First-principles data

compound	space group	theory	remark	directionally averaged hole effective mass (harmonic mean) [m_0]
ordered SnS0.6Se1.4	Cm	DFT (LDA)	doubtful	0.626